Calculated properties

1. CoPtNi2 (I4/mmm), (100) surface, 5.4-Å-thick slab: PBEsol+DMFT computed E_gap 0.00 eV
2. Ti3WZn2 (P4/mmm), Hg_Zn, 1 out of 8: r2SCAN substitutional energy 0.32 eV
3. ordered BaMgSi0.25Ge0.75 (Pm): r2SCAN (remark: doubtful: the gap is so narrow that the bands may be inverted) directionally averaged hole effective mass (harmonic mean) 0.217 m_e
4. La4GeSb (P21/m), (001) surface, 8.6 Å film: r2SCAN work function 3.49 eV
5. MgLaSn (P4/nmm): MACE-MPA-0 (machine-learned potential) bulk modulus B_0 51 GPa
6. Ti2VSn (P4/mmm), (110) surface, 9.3-Å-thick slab: r2SCAN (remark: doubtful: it includes the strain energy of another functional's geometry) γ_surf 1.68 J/m^2
7. YBiSe (P4/nmm): rev-vdW-DF2 (remark: doubtful) D(E) averaged from about 0.2 eV below to about 0.2 eV above E_F 0.052 states/eV per atom
8. Ta2GaC MAX phase, Au_Ga, 1 out of 8: r2SCAN lattice parameter a 3.116 angstrom, lattice parameter c 13.61 angstrom, avg. dopant–NN distance (12 neighbors) 2.987 angstrom, ΔV_atom/V_atom 0.930 %
9. Sr5AgO6 (C2/m), (010) surface, 5.3-Å-thick slab: r2SCAN work function 1.97 eV
10. ordered In0.3Ga0.5Al0.2As0.2Sb0.8 (Pm): r2SCAN average distance between In and its 4 nearest neighbours 2.786 angstrom, average distance between Ga and its 4 nearest neighbours 2.643 angstrom
11. CsCrTe2 (C2/m): rMS-RPBEl average volume per atom 33.8 Å³ per atom
12. BiIn2SbTe6 (Pm), two-dimensional structure, thickness of 2 layers: r2SCAN+D3(BJ) (remark: doubtful) E_vac − E_VBM 4.78 eV
13. Ba3CaFe2O9 (P-3m1), neutral Ca_Fe, cell size N_atoms = 30: PBEsol+DMFT largest paramagnetic-state d-shell local moment at long times 2.856 μ_B, largest instantaneous d-electron local moment 3.125 μ_B
14. ordered Sn0.75Ge0.25SSe (P222): mBJ average electron effective mass 0.64 m_e
15. HfRhSi (Pnma): vdW-DF-cx formation energy from the elements -1.09 eV per atom
16. Au4Cu5Zn (C2/m): PBEsol formation energy from the elements -0.08 eV per atom
17. FePtNi (C2): PBEsol lowest zone-center optical phonon frequency (negative if imaginary) 92.64 cm^-1
18. ScZr2N3, (10-10) surface slab, approximately 11 Å thick, {211} in cubic notation, with oxygen replacing the outermost nitrogen: HSE06 work function 3.71 eV
19. Ta2S (P4/nmm): HSE06+D3(BJ) (remark: doubtful: it includes the strain energy of another functional's geometry) formation energy from the elements -0.79 eV per atom
20. KScTl2I6 (R3), neutral V_Tl (site 1 of 2), cell size N_atoms = 30: r2SCAN+D3(BJ)-ATM cell spin magnetic moment 0.991 μ_B, maximum site-projected spin moment 0.177 μ_B
21. ordered ZnTa0.5Nb1.5N4 (R-3m): LDA formation energy from the elements -1.29 eV per atom
22. Na2CdSiSe2S2 (C2): HSEsol computed E_gap 3.04 eV
23. TiTaC2 (P4mm), Hf_Ta (site 3 of 3), 1 out of 12: optB88-vdW D(E) averaged from about 0.4 eV below to about 0.4 eV above E_F 0.292 states/eV per atom
24. HfNb3C2N2 (Cm), (010) surface, 7.7-Å-thick slab: r2SCAN nearest-neighbor distance averaged over all atoms 2.098 angstrom, vertical distance between the film's topmost and bottommost nuclei 6.235 angstrom, shortest interatomic distance 1.971 angstrom
25. HgZn2S3 (Imm2), (100) surface, 5.8-Å-thick slab: r2SCAN E_vac − E_VBM 6.11 eV
26. famatinite (Cu3SbS4), In_Cu (site 2 of 2), 1 out of 12: PBEsol substitutional energy 0.04 eV
27. SrNi2Zn3 (P6/mmm), Ag substituting for Ni, 1 in 12: PBEsol D(E) averaged from about 0.4 eV below to about 0.4 eV above E_F 0.512 states/eV per atom
28. V2W5C2N5 (P3m1), Ti_W (site 3 of 5), 20% Ti doping: AM05 D(E) averaged from about 0.4 eV below to about 0.4 eV above E_F 0.440 states/eV per atom
29. SrIr2Ge2 (I4/mmm), (100) surface, 4.2-Å-thick slab: HSE06 (remark: doubtful: it includes the strain energy of another functional's geometry) γ_surf 1.49 J/m^2
30. ordered In0.5Ga0.5P0.5Sb0.5 (P3m1): r2SCAN lattice parameter a 4.242 angstrom, lattice parameter c 6.986 angstrom
31. ordered In0.4Al0.6P0.2As0.8 (P1): LDA computed largest gap near E_F 0.890 eV, computed occupied-unoccupied gap 0.890 eV
32. Sr2TeBr2 (R-3m), two-dimensional structure, thickness of 2 layers: r2SCAN+D3(BJ) E_vac − E_VBM 6.12 eV